Simulation summary

Calculations on the (11-20) surface of Fe3IrO6 (space group R-3) with r2SCAN meta-GGA yield a surface formation energy of 1.21 J m⁻².
Calculations on the (001) V5Pd2Au4 surface (space group I4/mmm) with r2SCAN meta-GGA yield a surface formation energy of 1.52 J m⁻².
Calculations on the (331) Ru2MnAl surface (space group Fm-3m) with r2SCAN meta-GGA yield a surface formation energy of 2.96 J m⁻².
Calculations on the (01-13) surface of CsRb2I2 (space group P-3m1) with r²SCAN+rVV10 yield a surface formation energy of 0.15 J m⁻².
With r2SCAN meta-GGA, we obtain for the (010) Li6SrLa4V8O24 surface (space group P2) (remark: may be polar) a surface formation energy of 0.94 J m⁻².
With r2SCAN meta-GGA, we obtain for the (110) FePdSi surface (space group Pnma) a surface formation energy of 1.63 J m⁻².
With r²SCAN+rVV10, we obtain for the (20-23) surface of MgTe (space group P6422) a surface formation energy of 0.44 J m⁻².
Calculations on the (101) Cs2ScInSn3 surface (space group Pnma) with r2SCAN meta-GGA yield a surface formation energy of 0.08 J m⁻².
Calculations on the (100) surface of AlBrF4 (space group P21/c) with r2SCAN meta-GGA (remark: may be polar) yield a surface formation energy of 1.03 J m⁻².
Calculations on the (331) CaCu6O8 surface (space group Fm-3m) with r2SCAN meta-GGA yield a surface formation energy of 0.79 J m⁻².
Calculations on the (11-22) surface of Nb5Si3 (space group P63/mcm) with r2SCAN meta-GGA yield a surface formation energy of 2.15 J m⁻².
With r2SCAN meta-GGA, we obtain for the (0001) CuNiO3 surface (space group R-3) a surface formation energy of 0.81 J m⁻².
Calculations on the (001) surface of Sc2Co2In (space group P4/mbm) with r2SCAN meta-GGA yield a surface formation energy of 1.46 J m⁻².
Calculations on the (0001) MgVMo3N6 surface (space group P-6c2) with r2SCAN meta-GGA yield a surface formation energy of 2.18 J m⁻².
With r2SCAN meta-GGA, we obtain for the (101) NbMoAs2 surface (space group P21/m) a surface formation energy of 1.24 J m⁻².
Calculations on the (100) surface of Sr3Ca5Mn8O24 (space group Pm) with r2SCAN meta-GGA yield a surface formation energy of 1.36 J m⁻².
Calculations on the (0001) Li6Tc3N6HF2 surface (space group P63/mmc) (a different cut) with r2SCAN meta-GGA (remark: may be polar) yield a surface formation energy of 2.69 J m⁻².
Calculations on the (100) SiI2F2 surface (space group Fmm2) with r2SCAN meta-GGA yield a surface formation energy of 0.02 J m⁻².
With r2SCAN meta-GGA, we obtain for the (100) BaSr7Ti4Tc4O24 surface (space group Pmmm) (remark: may be polar) a surface formation energy of 1.76 J m⁻².
With r2SCAN meta-GGA, we obtain for the (01-13) surface of CaMg4Zn4P6 (space group P-3m1) a surface formation energy of 0.58 J m⁻².
Calculations on the (111) CoNi6Ga surface (space group P4/mmm) with r2SCAN meta-GGA yield a surface formation energy of 2.25 J m⁻².
Calculations on the (102) AgCuGa2Se4 surface (space group I-4) with r2SCAN meta-GGA yield a surface formation energy of 0.41 J m⁻².
Calculations on the (211) LiSrCuGeSe4 surface (space group I-4) with r²SCAN+rVV10 yield a surface formation energy of 0.56 J m⁻².
With r2SCAN meta-GGA, we obtain for the (001) MnCo2As surface (space group I-4m2) a surface formation energy of 1.12 J m⁻².